Computed values

Formula, Case, Method, Remark, Result
the reaction N2* → 2 N* on Mo(110) precovered with 7.1 NH per nm², 1.12 nm² cell, RPBE//rev-vdW-DF2, "the layer has a lower arrangement that the search missed; the layer rearranges into a higher form than its reference, and a lower one may exist; the search may have missed a lower arrangement of the layer; any barrier to entering the layer is left out", "apparent activation barrier, referenced to the gas-phase reactant 0.54 eV"
the reaction Cu(iPr-amd)* → Cu(CH3CH(CH2)NC(CH3)NCH(CH3)CH3)* + H* on Al-terminated θ-CuAl2(001) precovered with 3.8 CH3 per nm², "1.83 nm² cell, iPr-amd: N,N'-diisopropylacetamidinate", RPBE//rev-vdW-DF2, the surface itself rearranges; the search may have missed a lower arrangement of the layer, "apparent activation barrier, referenced to the gas-phase reactant -0.69 eV; change in apparent activation energy relative to the clean surface, both measured from the gas phase 0.59 eV"
dissociation step *AlH(CH3)2 → *AlH(CH3) + *CH3 on the (110) facet of RhAl terminated by both Al and Rh, -, rev-vdW-DF2, "this method missed its lab check; only an estimate, as no saddle converged", "apparent activation barrier, referenced to the gas-phase reactant -2.19 eV"
the reaction Si2H6* → SiH3SiH2* + H* on Rh(111) precovered with 4.0 Cl per nm², 1.01 nm² cell, RPBE//rev-vdW-DF2, any barrier to entering the layer is left out; the saddle is mainly another motion than the bond's breaking, "apparent activation barrier, referenced to the gas-phase reactant 0.36 eV"
reaction chd* → cyclo[CH2CHCHCHCHCH]* + H* on Ir(111) precovered with 11.6 F per nm², "1.03 nm² cell, chd: 1,3-cyclohexadiene", RPBE//rev-vdW-DF2, any barrier to entering the layer is left out, "apparent activation barrier, referenced to the gas-phase reactant -0.07 eV"
reaction Ru(cymene)(chd)* → Ru(chd)* + cymene* on Ru(0001) precovered with 10.1 H per nm², "1.59 nm² cell, chd: 1,3-cyclohexadiene, cymene: p-cymene", RPBE//rev-vdW-DF2, "the search may have missed a lower arrangement of the layer; the path may rise further; any barrier to entering the layer is left out; only an estimate, as no saddle converged", "apparent activation barrier, referenced to the gas-phase reactant 2.49 eV"
the reaction SiI3CH3* → CH3* + SiI3* on Si-terminated TiSi(210) (axes b < c < a), -, r²SCAN+rVV10//rev-vdW-DF2, "the same calculation in rev-vdW-DF2 missed its lab check; only an estimate, as no saddle converged; further bonds break past the saddle", "apparent activation barrier, referenced to the gas-phase reactant -0.38 eV"
elementary step BH2OC(CH3)(CHC(CH3)(O))* → BHOC(CH3)(CHC(CH3)(O))* + H* over the Co(0001) slab, -, RPBE//rev-vdW-DF2, -, "apparent activation barrier, referenced to the gas-phase reactant 0.84 eV"